First-principles data

Task: estimate the r²SCAN result for LaY$_{2}$H$_{6}$F$_{3}$ [R$\bar{3}$m, no. 166].
Answer: CBM effective mass 0.36 m_e

Q: What does GGA-PBEsol give for Mg2CdC3N6 [C2/m]?
A: The CBM effective mass is 1.05 m_e.

Task: estimate the rev-vdW-DF2 result for a two-dimensional structure of MoSeTe [P$\bar{3}$m1, no. 164] (2-layer stack).
Answer: CBM effective mass 0.61 m_e

Q: What does PW91 give for Al2SbAs [Pmc21]?
A: The CBM effective mass is 0.14 m_e.

Task: estimate the GGA-PBEsol result for KY$_{2}$AgO$_{4}$ [C2/m, no. 12].
Answer: CBM effective mass 0.44 m_e

Q: What does AM05 give for KAgNa$_{2}$Ti$_{2}$O$_{6}$ [C2, no. 5]?
A: The CBM effective mass is 0.65 m_e.

Q: What does r²SCAN give for perovskite barium zirconium sulfide?
A: The CBM effective mass is 0.33 m_e.

Q: What does rev-vdW-DF2 give for ordered W$_{0.5}$Mo$_{0.5}$O$_{3}$ [Pmn2$_{1}$, no. 31]?
A: The CBM effective mass is 0.76 m_e.

Q: What does vdW-DF-cx give for a sheet of Hf2ZrS4Se2 [C2/m] (1 layer) (remark: doubtful)?
A: The CBM effective mass is 0.44 m_e.

Task: estimate the vdW-DF-C09 result for a sheet of Hf2TiSnS8.
Answer: CBM effective mass 0.35 m_e

Q: What does GGA-PBE give for a two-dimensional structure of Sn$_{2}$GeSe$_{6}$ [P$\bar{3}$1m, no. 162] (1 layer thick)?
A: The CBM effective mass is 0.31 m_e.

Task: estimate the PBE+D3(BJ) result for In$_{3}$Ga$_{3}$S$_{2}$Se$_{4}$ [Cm, no. 8].
Answer: CBM effective mass 0.11 m_e

Task: estimate the PW91 result for Tl$_{2}$Ga$_{2}$Te$_{3}$Se [Fmm2, no. 42] (remark: doubtful: the gap is so narrow that the bands may be inverted).
Answer: CBM effective mass 0.14 m_e

Task: estimate the LDA result for Ge₄SSeTe₂ [P2₁/m, No. 11].
Answer: CBM effective mass 0.17 m_e

Q: What does PW91 give for CdZnGeO$_{4}$ [Pmma, no. 51]?
A: The CBM effective mass is 0.18 m_e.

Task: estimate the r²SCAN result for ordered Sn$_{0.5}$Si$_{0.5}$O$_{2}$ [C222$_{1}$, no. 20].
Answer: CBM effective mass 0.54 m_e